Calculations on the reaction Al-N + HCl → Al-Cl + H-N of one molecule with one Al-N bond in non-crystalline Al$_{3}$O$_{3}$N (at one 1.87 Å bond picked for a low transition state, with the attacked Al bonded to 2 O and 2 N, and the leaving N to 4 Al at angles of 82°, 110° and 156° to the bond, in the product) with r²SCAN+rVV10 (remark: a learned potential made the glass; other bonds change too; the molecule falls apart with no barrier) yield a separation between the Al under attack and the departing N of 2.47 Å, an interatomic distance from the attacked Al center to the Cl of the reacting molecule of 2.40 Å, an internuclear distance r from the transferred H to the Cl of the attacking molecule of 2.26 Å and a distance between the leaving-group nitrogen and the transferring hydrogen of 1.02 Å.
Calculations on substitutional tantalum on an ruthenium site in a-Ru$_{37}$Ta$_{37}$N$_{26}$ (mean across local environments, one per site) with PBEsol on r²SCAN geometries (remark: not checked against measurements; a learned potential made the glass; only 1 site gave a value; sites were chosen for an easy hop of the host's atom) yield a binding energy with an adjacent ruthenium vacancy, positive when binding is favorable of -0.11 eV.
Calculations on Ga$_{2}$O$_{3}$ [R$\bar{3}$c, #167] (corundum structure, (0001)[2$\bar{1}$$\bar{1}$0] shear, all other stress components relaxed) with r2SCAN meta-GGA yield a minimum phonon frequency over q-points commensurate with a small supercell at a shear strain of 14% (excluding acoustic modes at Γ, imaginary given as negative) of 2.45 THz.
Calculations on a bilayer of GaSe-type Ga2SSe (Se-Ga-Ga-S from the bottom) on HfS2 in AbC AccA stacking (sites lettered from the bottom, anions in capitals, strained to a common lattice) with optB86b-vdW (remark: not checked against measurements) yield a VBM relative to the vacuum level above of -6.256 eV and an E$_{CBM}$ − E$_{vac}$ (top side) of -5.471 eV.
With r²SCAN on HSE06 geometries, we obtain for an Ir atom occupying a Si lattice site in alpha-quartz SiO$_{2}$ [P3$_{2}$21, #154] (defect charge -2, electron spin 1/2, point symmetry ~C1) a net spin magnetization summed over all Ir sites of 0.78 electrons, a net spin magnetization summed over all O sites of 0.22 electrons and a net spin magnetization summed over all Si sites of 0.00 electrons.
Calculations on an In atom (bonded to 6 O; 3.10 Å from the defect) at interstitial H (charge -1; as H on metal; nearest metals In at 1.8 Å, Ga at 2.3 Å, Ga at 2.5 Å, In at 3.0 Å and In at 3.1 Å) in amorphous In-Ga-O with In:Ga = 1:2 with r2SCAN meta-GGA (remark: such values missed their lab check, which had only other elements; a learned potential made the glass; usually not the lowest form at this charge) yield a ¹¹⁵In quadrupolar coupling constant C_Q of 247 MHz and a quadrupole asymmetry parameter η of 0.56.
Calculations on interstitial Ni in rhombohedral YOF [R-3m] with r²SCAN with HSE06 band edges (remark: a lower state may be missing; less sure for a partly filled d or f shell; the host's gap may be too narrow) yield a (2+/+) thermodynamic transition level above the valence band edge of 2.75 eV, a (2+/+) thermodynamic transition level below the conduction band edge of 3.88 eV, a (+/0) thermodynamic transition level above the valence band edge of 4.48 eV, a donor ionization energy (+/0) of 2.16 eV, a (0/2−) thermodynamic transition level above the valence band edge of 5.72 eV and a (0/2−) thermodynamic transition level below the conduction band edge of 0.92 eV.
With RPBE on rescaled rev-vdW-DF2 geometries, we obtain for a single substitutional Rh impurity in the surface plane of Ti(0001) (remark: the same calculation in rev-vdW-DF2 missed its lab check on pure metals; magnetic, but relaxed without spin) an energy to replace one titanium atom with rhodium using the elemental solids as reservoirs of -1.54 eV and a solute segregation energy (zero at the corresponding site 4.5 Å deep, negative where this site is more stable) of -0.54 eV.
With rev-vdW-DF2, we obtain for C$_{2}$H$_{4}$* → CH$_{2}$CH* + H* on Si/Ti-terminated Ti$_{5}$Si$_{3}$(0001) (remark: the program warned about an electronic state) a C–H distance in the transition state, breaking bond of 1.43 Å, an absolute value of the transition-state imaginary frequency, frozen slab of 884 1/cm, a net Bader charge on the adsorbate in the activated complex of -1.37 e and an E$_{ZPE}$(TS) − E$_{ZPE}$(IS) of -0.15 eV.
Calculations on an O atom (bonded to 2 Ga and 1 Zn; 2.49 Å from the defect) at an O vacancy holding one H (charge -1; as H on metal; the missing O was bonded to 3 Ga; nearest metals Ga at 1.5 Å, Ga at 1.5 Å, Ga at 1.8 Å, Ga at 3.3 Å and Ga at 3.5 Å) in amorphous Ga-Zn-O with Ga:Zn = 5:1 with r2SCAN meta-GGA (remark: not checked against measurements; a learned potential made the glass; metals trap two of the electrons; without the cell's charged background, about 0.2 eV higher per unit of positive charge; with the core hole its sign may differ) yield a ΔE$_{B}$(O 1s, initial state) with respect to the pristine-film O average of 0.40 eV and a defect-induced initial-state shift in the O 1s binding energy of the same atom of -0.18 eV.
Calculations on a Pca2_1 ZrO$_{2}$ (001) slab in vacuum (3 cation layers) (2 adsorbed H$_{2}$O per face in a 27 Å² cell, negative face given 1 H⁺ taken from the positive face, polar direction c) with r²SCAN+rVV10 (remark: not checked against measurements; the bare film is only metastable) yield a H$_{2}$O uptake energy per cell with respect to the clean slab (negative values favor uptake) of -8.723 eV.
Calculations on a Si atom (bonded to 3 O at 1.61 to 1.63 Å and 1 Si at 2.36 Å; 1.4 Å from the defect's centre; 3.5 Å into the amorphous SiO2 from the interface at the C face (000-1) of 4H-SiC) at an O vacancy (charge 0; 3.4 Å into the amorphous SiO2 from the interface at the C face (000-1) of 4H-SiC) in a stack of nitrided SiO$_{2}$ film on the polar 4H-SiC surfaces with HSE06 ΔSCF (remark: atoms' shifts narrowly missed their lab check; one small model of the interface; the frozen core made Si's shifts 12% too large in test molecules) yield a defect-induced shift in the Si 2p binding energy of the same atom of -0.53 eV.